* OH/H-terminated Si0.5Ge0.5(100) (OH on Si and H on Ge in each dimer, alternating sides of the row), etch step (*GeH)(*Si)2Si(OH) + HF(g) + H2O(g) → (*GeH)(*Si)2SiF + H2O(g) + H2O(g) (HF replacing OH, with H2O as the proton's relay), scission of the 1.66 Å bond at the Si center initially coordinated by one O (1.66 Å), two Si (2.35, 2.36 Å) and one Ge (2.47 Å), 1.22 nm² cell: HSE06-D3(BJ)//r2SCAN+rVV10 with a ωB97M-V cluster correction (remark: not checked against measurements; one random arrangement of the alloy) co-adsorption energy of both molecules before reaction (negative if bound) -1.24 eV, reaction energy (from the separated reactants to the separated products) -0.38 eV, reaction energy (from the separated reactants to the adsorbed products, before desorption) -1.23 eV, desorption energy of both gaseous products 0.85 eV
* a free-standing (001) film of 6 cation layers cut from monoclinic (P21/c) ZrO2, with 3 H2O taken up on each face per 27 Å² cell: HSE06 on r2SCAN+rVV10 geometries (remark: the same calculation in r2SCAN+rVV10 missed its lab check) surface energy (mean of both faces, relative to the crystal and free H2O at 0 K) -0.19 J/m2
* surface obtained by adsorbing 3.4 HF per nm² on bare a-InGaZnO4, surface unit cell of 1.16 nm²: r2SCAN+rVV10 (remark: a rebuilt layer, which a real surface needn't reach; from a provisional projection; one patch of a glass that a learned potential made) mean ICOHP of the intact back bonds to O before the modification (surface In bonded to 2 F of the added atoms) -4.02 eV, mean ICOHP of the intact back bonds to O after the modification (surface In bonded to 2 F of the added atoms) -3.39 eV
* SiH2Cl2 adsorbed on bare β-Si3N4(10-10), coverage 0.76 per nm², intact: ωB97M-V//r2SCAN+rVV10 (remark: not checked against measurements; at best metastable, as a reacted form is lower in r2SCAN+rVV10) adsorption energy (negative if bound) -1.12 eV
* ordered AlSb0.5As0.5 [P-4m2], Co_{i}, ordered alloy, under the most favorable growth conditions for the defect, Δμ_Co = -0.6 eV relative to the elemental phase: r2SCAN+rVV10 with HSE06 band edges (remark: a lower state may be missing; not checked against measurements) formation energy with Fermi level at valence band top (charge +1) 1.15 eV, formation energy with Fermi level at valence band top (charge -1) 4.24 eV, formation energy with Fermi level in mid gap 1.81 eV
* reaction Hf(NH3)CpCl3* → HfCpCl3* + NH3* on Hf/N-terminated HfN(100): harmonic transition-state theory on RPBE//rev-vdW-DF2 (remark: the barrier may be far too high, as the path may not begin at the reactant's lowest pose) log10 of the backward rate constant in s⁻¹ (300 °C, per site at unit coverages) 4.7
* BN [F-43m], Be on B's site next to C on N's site, charge -1, spin 1/2, about C3v symmetry, nucleus: C with 3 B at 1.55 Å and 1 Be at 1.82 Å, part of the defect and with the most spin: r2SCAN on HSE06 geometries (remark: in a test radical the isotropic part was over 25% off the all-electron value) isotropic ¹³C hyperfine coupling a 78.1 MHz, axial ¹³C hyperfine coupling b (A∥ = a + 2b) 63.2 MHz
* interstitial O in amorphous In-Ga oxide (In:Ga = 1:5), at a site where it rests at charge 0 as a peroxide ion, with O bonded to Ga at 1.97 Å, Ga at 2.01 Å, and O bonded to Ga at 1.95 Å, In at 2.23 Å, Fermi level at the conduction band minimum, against ½O2: HSE (remark: a learned potential made the glass; not checked against measurements, and a related check on crystals missed; one site in one model) formation energy (charge -2) -1.44 eV